Calculated properties

- SrPtIn (Pnma): r2SCAN+rVV10 density 9.13 g/cm³, energy above competing phases -17 meV/atom, cohesive energy 4.44 eV/atom, states at Fermi level 0.47 per eV per atom
- La₃SnN (Pm-3m): r2SCAN, harmonic lowest optical phonon at Γ (negative if imaginary) by r2SCAN 91 cm⁻¹, highest phonon at Γ without the LO shift by r2SCAN 305 cm⁻¹, lowest phonon among the waves that double the cell (negative if imaginary) by r2SCAN 32 cm⁻¹, most imaginary phonon (negative, or 0 if there is none) by r2SCAN 0 cm⁻¹, top of the phonon spectrum by r2SCAN 337 cm⁻¹, mean phonon frequency by r2SCAN 132 cm⁻¹
- Mg₃V₂O₈(110) surface (Cmce): DFT (r2SCAN) adsorption energy of H on an anion 0.08 eV
- AgCdInS₃ (I-42d): r2SCAN+rVV10 bulk modulus 63 GPa
- orthorhombic YNiO₃(121) surface: DFT (r2SCAN) (remark: on (121), next to O and Y) barrier to splitting adsorbed H2 in r2SCAN 0.39 eV, barrier to splitting gaseous H2 in r2SCAN 0.247 eV, transition-state energy for splitting H2 in r2SCAN 0.25 eV
- SrPbO₂ (C2/c): DFT (r2SCAN) formation energy -2.08 eV per atom
- YAl₃N₄(010) surface (Cm), atoms: as cut: r2SCAN+rVV10 semilocal ionisation energy 4.76 eV, semilocal electron affinity 1.80 eV
- Sc₂InSn₃ (I4₁/amd): DFT (r2SCAN) magnetic moment 0.00 μB per atom
- BaMnF₄ (Cmc2₁): r2SCAN+U formation energy -3.58 eV per atom
- GaAl7N8 (Cm), neutral N vacancy: DFT (r2SCAN) change of the net moment by a vacancy 1 μB
- α-BaAlF₅: DFT (r2SCAN) bulk modulus 46 GPa
- Cu₂MgGeTe₄(112) surface (I-42m): r2SCAN+rVV10 (remark: may be polar) surface energy 0.51 J/m²